r2SCAN predicts that Ba2Au3AlSn4 (P-4m2) has an average volume of barium atoms by Bader partitioning of 27.1 Å^3, an average volume of gold atoms by Bader partitioning of 28.3 Å^3, an average volume of aluminum atoms by Bader partitioning of 16.4 Å^3 and an average volume of tin atoms by Bader partitioning of 26.7 Å^3.
r2SCAN gives monoclinic CsRbK2V2O7 (C2/m, no. 12) an average volume of cesium atoms by Bader partitioning of 32.5 Å^3, an average volume of rubidium atoms by Bader partitioning of 25.4 Å^3, an average volume of potassium atoms by Bader partitioning of 21.9 Å^3, an average volume of vanadium atoms by Bader partitioning of 7.7 Å^3 and an average volume of oxygen atoms by Bader partitioning of 19.3 Å^3.
r2SCAN gives rhombohedral Sr3LaAl8 (R3m, no. 160) an average volume of strontium atoms by Bader partitioning of 19.3 Å^3, an average volume of lanthanum atoms by Bader partitioning of 24.7 Å^3 and an average volume of aluminum atoms by Bader partitioning of 24.4 Å^3.
r2SCAN gives tetragonal LaMgSi (P4/nmm, no. 129) an average volume of lanthanum atoms by Bader partitioning of 27.0 Å^3, an average volume of magnesium atoms by Bader partitioning of 6.9 Å^3 and an average volume of silicon atoms by Bader partitioning of 39.2 Å^3.
r2SCAN predicts that orthorhombic Sc2NiPdGa4 (Amm2, no. 38) has an average volume of scandium atoms by Bader partitioning of 11.4 Å^3, an average volume of nickel atoms by Bader partitioning of 16.2 Å^3, an average volume of palladium atoms by Bader partitioning of 20.8 Å^3 and an average volume of gallium atoms by Bader partitioning of 17.2 Å^3.
r2SCAN+rVV10 predicts that triclinic C18H14N2O4S (P-1, no. 2) has an average volume of carbon atoms by Bader partitioning of 9.8 Å^3, an average volume of hydrogen atoms by Bader partitioning of 5.4 Å^3, an average volume of oxygen atoms by Bader partitioning of 17.5 Å^3, an average volume of nitrogen atoms by Bader partitioning of 15.0 Å^3 and an average volume of sulfur atoms by Bader partitioning of 26.0 Å^3.
r2SCAN+rVV10 predicts that rhombohedral CsCuCl2 (R-3m, no. 166) has an average volume of cesium atoms by Bader partitioning of 39.0 Å^3, an average volume of copper atoms by Bader partitioning of 24.5 Å^3 and an average volume of chlorine atoms by Bader partitioning of 36.1 Å^3.
r2SCAN gives orthorhombic Th3Tl5 (Cmcm, no. 63) an average volume of thorium atoms by Bader partitioning of 26.8 Å^3 and an average volume of thallium atoms by Bader partitioning of 29.5 Å^3.
r2SCAN predicts that monoclinic BaBiBS4 (C2/m, no. 12) has an average volume of barium atoms by Bader partitioning of 27.1 Å^3, an average volume of bismuth atoms by Bader partitioning of 25.3 Å^3, an average volume of boron atoms by Bader partitioning of 4.0 Å^3 and an average volume of sulfur atoms by Bader partitioning of 30.6 Å^3.
r2SCAN+rVV10 gives monoclinic Cd2ZrF8·6H2O (C2/c, no. 15) an average volume of cadmium atoms by Bader partitioning of 13.9 Å^3, an average volume of zirconium atoms by Bader partitioning of 9.3 Å^3, an average volume of oxygen atoms by Bader partitioning of 16.9 Å^3, an average volume of hydrogen atoms by Bader partitioning of 1.6 Å^3 and an average volume of fluorine atoms by Bader partitioning of 13.9 Å^3.
r2SCAN gives hexagonal LaPt3Zn2 (P6/mmm, no. 191) an average volume of lanthanum atoms by Bader partitioning of 21.1 Å^3, an average volume of platinum atoms by Bader partitioning of 21.1 Å^3 and an average volume of zinc atoms by Bader partitioning of 11.7 Å^3.
r2SCAN+rVV10 gives triclinic C8H7Cl2N3S (P-1, no. 2) an average volume of carbon atoms by Bader partitioning of 9.7 Å^3, an average volume of hydrogen atoms by Bader partitioning of 5.0 Å^3, an average volume of nitrogen atoms by Bader partitioning of 14.2 Å^3, an average volume of sulfur atoms by Bader partitioning of 30.3 Å^3 and an average volume of chlorine atoms by Bader partitioning of 30.6 Å^3.
r2SCAN gives perovskite CaTcO3 an average volume of calcium atoms by Bader partitioning of 11.3 Å^3, an average volume of technetium atoms by Bader partitioning of 10.4 Å^3 and an average volume of oxygen atoms by Bader partitioning of 12.1 Å^3.
r2SCAN predicts that Hf3Zr2Rh2 (C2/m) has an average volume of hafnium atoms by Bader partitioning of 18.4 Å^3, an average volume of zirconium atoms by Bader partitioning of 18.4 Å^3 and an average volume of rhodium atoms by Bader partitioning of 25.2 Å^3.
r2SCAN gives rhombohedral MgGa12Al6 (R-3m, no. 166) an average volume of magnesium atoms by Bader partitioning of 9.3 Å^3, an average volume of gallium atoms by Bader partitioning of 22.0 Å^3 and an average volume of aluminum atoms by Bader partitioning of 12.5 Å^3.
r2SCAN gives AgAu7Ga3 (C2/m) an average volume of silver atoms by Bader partitioning of 18.0 Å^3, an average volume of gold atoms by Bader partitioning of 21.0 Å^3 and an average volume of gallium atoms by Bader partitioning of 13.2 Å^3.
r2SCAN predicts that rhombohedral LaCo3Si7 (R-3c, no. 167) has an average volume of lanthanum atoms by Bader partitioning of 17.6 Å^3, an average volume of cobalt atoms by Bader partitioning of 12.8 Å^3 and an average volume of silicon atoms by Bader partitioning of 13.9 Å^3.
r2SCAN gives La3(TeO6)(BO3) (P63) an average volume of lanthanum atoms by Bader partitioning of 18.5 Å^3, an average volume of boron atoms by Bader partitioning of 1.5 Å^3, an average volume of tellurium atoms by Bader partitioning of 8.6 Å^3 and an average volume of oxygen atoms by Bader partitioning of 14.5 Å^3.
r2SCAN gives triclinic AgZn4Ga2 (P1, no. 1) an average volume of silver atoms by Bader partitioning of 19.4 Å^3, an average volume of zinc atoms by Bader partitioning of 15.3 Å^3 and an average volume of gallium atoms by Bader partitioning of 18.5 Å^3.
r2SCAN+rVV10 gives TiSnSe3 (Pnma) an average volume of titanium atoms by Bader partitioning of 9.8 Å^3, an average volume of tin atoms by Bader partitioning of 24.7 Å^3 and an average volume of selenium atoms by Bader partitioning of 29.5 Å^3.
r2SCAN gives tetragonal RbNi(CN)2Cl (I4/mmm, no. 139) an average volume of rubidium atoms by Bader partitioning of 31.1 Å^3, an average volume of nickel atoms by Bader partitioning of 9.7 Å^3, an average volume of carbon atoms by Bader partitioning of 11.2 Å^3, an average volume of nitrogen atoms by Bader partitioning of 19.6 Å^3 and an average volume of chlorine atoms by Bader partitioning of 33.3 Å^3.
r2SCAN predicts that orthorhombic LaPd2Al10 (Fmmm, no. 69) has an average volume of lanthanum atoms by Bader partitioning of 22.1 Å^3, an average volume of palladium atoms by Bader partitioning of 24.4 Å^3 and an average volume of aluminum atoms by Bader partitioning of 15.2 Å^3.
r2SCAN predicts that γ-Zn3(PO4)2 (P21/c) has an average volume of zinc atoms by Bader partitioning of 10.0 Å^3, an average volume of phosphorus atoms by Bader partitioning of 2.8 Å^3 and an average volume of oxygen atoms by Bader partitioning of 15.1 Å^3.
r2SCAN predicts that K6P6O18·3H2O (P21/m) has an average volume of potassium atoms by Bader partitioning of 19.6 Å^3, an average volume of hydrogen atoms by Bader partitioning of 2.0 Å^3, an average volume of phosphorus atoms by Bader partitioning of 3.0 Å^3 and an average volume of oxygen atoms by Bader partitioning of 17.4 Å^3.